Calculations on a C atom (in C3H9Si; bonded to 3 H and Si; one of 2 alike) of reacted SiMe3F (split into C3H9Si (on Si and Ti) and F (on Ti)) on clean (001) face of TiSi$_2$ in the C54 structure (coverage 0.64 × 10¹⁴ cm⁻²) with PBEsol ΔSCF on r²SCAN+rVV10 geometries (remark: its lab check passed, but had no case like this; the thin slab distorts; the surface is metastable, as it has a lower form; other products may be lower) yield a core-level C 1s binding energy (from the Fermi level, calibrated to one measured line) of 284.42 eV.
Calculations on an F atom (bonded to Xe, and to Hf of the surface) of intact adsorbed XeF2 on amorphous HfO2 with 6.7 F per nm² (coverage 0.84 per nm²) with r²SCAN on r²SCAN+rVV10 geometries (remark: one small patch, and a learned potential made the glass; the surface is metastable, as it has a lower form; at best metastable, as a reacted form is lower) yield a Bader charge of F (ground state) of -0.65 e.